First-principles data

vdW-DF3-opt2 predicts that Al2S3 (dialuminum trisulfide) in R3m has a magnetic moment of 0.00 Bohr magnetons per atom.